DFT results

crystal  space group  case  theory  remark  result
MgZnSnSe4  I-4  electrons  r2SCAN + spin-orbit coupling  -  absolute Seebeck coefficient S(T = 600 K) at doping level N = 1e+18 cm⁻³ -395 μV/K; absolute Seebeck coefficient S(T = 600 K) at doping level N = 1e+19 cm⁻³ -208 μV/K; absolute Seebeck coefficient S(T = 600 K) at doping level N = 1e+20 cm⁻³ -90 μV/K
Ga1 O1  P41212  p-type carriers  r2SCAN + spin-orbit coupling  The holes are so heavy that they may hop rather than move in bands, which the calculation assumes  absolute Seebeck coefficient S(T = 600 K) at doping level N = 1e+18 cm⁻³ 854 μV/K; absolute Seebeck coefficient S(T = 600 K) at doping level N = 1e+19 cm⁻³ 656 μV/K; absolute Seebeck coefficient S(T = 600 K) at doping level N = 1e+20 cm⁻³ 457 μV/K; absolute Seebeck coefficient S(T = 600 K) at doping level N = 1e+21 cm⁻³ 255 μV/K
Ca1 O6 Sn2 Sr1  Pmn21  n-type carriers  r2SCAN + spin-orbit coupling  -  absolute Seebeck coefficient S(T = 600 K) at doping level N = 1e+18 cm⁻³ -464 μV/K; absolute Seebeck coefficient S(T = 600 K) at doping level N = 1e+19 cm⁻³ -269 μV/K; absolute Seebeck coefficient S(T = 600 K) at doping level N = 1e+20 cm⁻³ -104 μV/K
Sr4CaTe5  I4/mmm  holes  HSE06 + spin-orbit coupling  -  absolute Seebeck coefficient S(T = 600 K) at doping level N = 1e+18 cm⁻³ 544 μV/K; absolute Seebeck coefficient S(T = 600 K) at doping level N = 1e+19 cm⁻³ 347 μV/K; absolute Seebeck coefficient S(T = 600 K) at doping level N = 1e+20 cm⁻³ 162 μV/K; absolute Seebeck coefficient S(T = 600 K) at doping level N = 1e+21 cm⁻³ 50 μV/K
Cs2 P3  Fmmm  n-type carriers  r2SCAN + spin-orbit coupling  The undoped crystal's own electrons and holes change the coefficient by 10 μV/K or more up to 10¹⁸ per cm³ at 900 K, and the second set's often at heavier doping and lower temperature too. Those values hang on the gap, and on giving electrons and holes the same relaxation time. r2SCAN usually makes a gap too narrow. HSE06 gives these bands a gap of 1.37 eV  absolute Seebeck coefficient S(T = 600 K) at doping level N = 1e+18 cm⁻³ -611 μV/K; absolute Seebeck coefficient S(T = 600 K) at doping level N = 1e+19 cm⁻³ -414 μV/K; absolute Seebeck coefficient S(T = 600 K) at doping level N = 1e+20 cm⁻³ -229 μV/K; absolute Seebeck coefficient S(T = 600 K) at doping level N = 1e+21 cm⁻³ -79 μV/K
Nb2 Pd1 S4 Se2  C2/m  n-type carriers  r2SCAN + spin-orbit coupling  The undoped crystal's own electrons and holes change the coefficient by 10 μV/K or more up to 10²¹ per cm³ at 300 K, up to 10²¹ at 600 K and up to 10²¹ at 900 K, and the second set's often at heavier doping and lower temperature too. Those values hang on the overlap, and on giving electrons and holes the same relaxation time. r2SCAN can close a real gap  absolute Seebeck coefficient S(T = 600 K) at doping level N = 1e+18 cm⁻³ -13 μV/K; absolute Seebeck coefficient S(T = 600 K) at doping level N = 1e+19 cm⁻³ -13 μV/K; absolute Seebeck coefficient S(T = 600 K) at doping level N = 1e+20 cm⁻³ -12 μV/K; absolute Seebeck coefficient S(T = 600 K) at doping level N = 1e+21 cm⁻³ -3 μV/K
As1 Ba1 S2  P21/c  p-type carriers  HSE06 + spin-orbit coupling  -  absolute Seebeck coefficient S(T = 600 K) at doping level N = 1e+18 cm⁻³ 702 μV/K; absolute Seebeck coefficient S(T = 600 K) at doping level N = 1e+19 cm⁻³ 503 μV/K; absolute Seebeck coefficient S(T = 600 K) at doping level N = 1e+20 cm⁻³ 305 μV/K; absolute Seebeck coefficient S(T = 600 K) at doping level N = 1e+21 cm⁻³ 104 μV/K
Ca3V2O8  R-3m  electrons  HSE06 + spin-orbit coupling  -  absolute Seebeck coefficient S(T = 600 K) at doping level N = 1e+18 cm⁻³ -760 μV/K; absolute Seebeck coefficient S(T = 600 K) at doping level N = 1e+19 cm⁻³ -561 μV/K; absolute Seebeck coefficient S(T = 600 K) at doping level N = 1e+20 cm⁻³ -364 μV/K; absolute Seebeck coefficient S(T = 600 K) at doping level N = 1e+21 cm⁻³ -170 μV/K
Pb6S5  C2/m  electrons  r2SCAN + spin-orbit coupling  The undoped crystal's own electrons and holes change the coefficient by 10 μV/K or more up to 10²¹ per cm³ at 300 K, up to 10²¹ at 600 K and up to 10²¹ at 900 K, and the second set's often at heavier doping and lower temperature too. Those values hang on the overlap, and on giving electrons and holes the same relaxation time. r2SCAN can close a real gap. HSE06 gives these bands no gap  absolute Seebeck coefficient S(T = 600 K) at doping level N = 1e+18 cm⁻³ -14 μV/K; absolute Seebeck coefficient S(T = 600 K) at doping level N = 1e+19 cm⁻³ -15 μV/K; absolute Seebeck coefficient S(T = 600 K) at doping level N = 1e+20 cm⁻³ -28 μV/K; absolute Seebeck coefficient S(T = 600 K) at doping level N = 1e+21 cm⁻³ -58 μV/K
S2 Si1  P21/c  p-type carriers  r2SCAN + spin-orbit coupling  -  absolute Seebeck coefficient S(T = 600 K) at doping level N = 1e+18 cm⁻³ 777 μV/K; absolute Seebeck coefficient S(T = 600 K) at doping level N = 1e+19 cm⁻³ 579 μV/K; absolute Seebeck coefficient S(T = 600 K) at doping level N = 1e+20 cm⁻³ 381 μV/K; absolute Seebeck coefficient S(T = 600 K) at doping level N = 1e+21 cm⁻³ 186 μV/K
Na1 P1 Sn1  P63mc  n-type carriers  r2SCAN + spin-orbit coupling  The undoped crystal's own electrons and holes change the coefficient by 10 μV/K or more up to 10¹⁸ per cm³ at 900 K, and the second set's often at heavier doping and lower temperature too. Those values hang on the gap, and on giving electrons and holes the same relaxation time. r2SCAN usually makes a gap too narrow. HSE06 gives these bands a gap of 1.04 eV  absolute Seebeck coefficient S(T = 600 K) at doping level N = 1e+18 cm⁻³ -587 μV/K; absolute Seebeck coefficient S(T = 600 K) at doping level N = 1e+19 cm⁻³ -392 μV/K; absolute Seebeck coefficient S(T = 600 K) at doping level N = 1e+20 cm⁻³ -206 μV/K; absolute Seebeck coefficient S(T = 600 K) at doping level N = 1e+21 cm⁻³ -65 μV/K
fluorite-type BaCl2  -  p-type carriers  HSE06 + spin-orbit coupling  -  absolute Seebeck coefficient S(T = 600 K) at doping level N = 1e+18 cm⁻³ 835 μV/K; absolute Seebeck coefficient S(T = 600 K) at doping level N = 1e+19 cm⁻³ 637 μV/K; absolute Seebeck coefficient S(T = 600 K) at doping level N = 1e+20 cm⁻³ 439 μV/K; absolute Seebeck coefficient S(T = 600 K) at doping level N = 1e+21 cm⁻³ 248 μV/K
Ag2In2SeS3  C2  holes  HSE06 + spin-orbit coupling  -  absolute Seebeck coefficient S(T = 600 K) at doping level N = 1e+18 cm⁻³ 627 μV/K; absolute Seebeck coefficient S(T = 600 K) at doping level N = 1e+19 cm⁻³ 431 μV/K; absolute Seebeck coefficient S(T = 600 K) at doping level N = 1e+20 cm⁻³ 251 μV/K; absolute Seebeck coefficient S(T = 600 K) at doping level N = 1e+21 cm⁻³ 117 μV/K
W3Se2S4  P3m1  electrons  r2SCAN + spin-orbit coupling  The undoped crystal's own electrons and holes change the coefficient by 10 μV/K or more up to 10¹⁸ per cm³ at 900 K, and the second set's often at heavier doping and lower temperature too. Those values hang on the gap, and on giving electrons and holes the same relaxation time. r2SCAN usually makes a gap too narrow. HSE06 gives these bands a gap of 1.06 eV  absolute Seebeck coefficient S(T = 600 K) at doping level N = 1e+18 cm⁻³ -611 μV/K; absolute Seebeck coefficient S(T = 600 K) at doping level N = 1e+19 cm⁻³ -415 μV/K; absolute Seebeck coefficient S(T = 600 K) at doping level N = 1e+20 cm⁻³ -224 μV/K; absolute Seebeck coefficient S(T = 600 K) at doping level N = 1e+21 cm⁻³ -91 μV/K
Ba2 Bi1 In1 Se5  Cmc21  p-type carriers  HSE06 + spin-orbit coupling  -  absolute Seebeck coefficient S(T = 600 K) at doping level N = 1e+18 cm⁻³ 619 μV/K; absolute Seebeck coefficient S(T = 600 K) at doping level N = 1e+19 cm⁻³ 421 μV/K; absolute Seebeck coefficient S(T = 600 K) at doping level N = 1e+20 cm⁻³ 228 μV/K; absolute Seebeck coefficient S(T = 600 K) at doping level N = 1e+21 cm⁻³ 59 μV/K
F1 P1 Sr1 Zn1  P4/nmm  n-type carriers  HSE06 + spin-orbit coupling  -  absolute Seebeck coefficient S(T = 600 K) at doping level N = 1e+18 cm⁻³ -470 μV/K; absolute Seebeck coefficient S(T = 600 K) at doping level N = 1e+19 cm⁻³ -275 μV/K; absolute Seebeck coefficient S(T = 600 K) at doping level N = 1e+20 cm⁻³ -106 μV/K